M06-2X predicts that wadsleyite (Mg2SiO4) (Imma) (+2.4% biaxial strain in the (001) plane) has a computed min. direct gap of 9.653 eV. As measured, unstrained Mg2SiO4 (forsterite, Pnma) has a band gap of 8.7 eV (300 K, normal-incidence specular reflectance).

r2SCAN+D3(BJ) predicts that ordered Cd<sub>0.125</sub>Zn<sub>0.875</sub>S<sub>0.75</sub>Se<sub>0.25</sub> (P3m1, No. 156) has a computed band gap E<sub>g</sub> of 1.88 eV.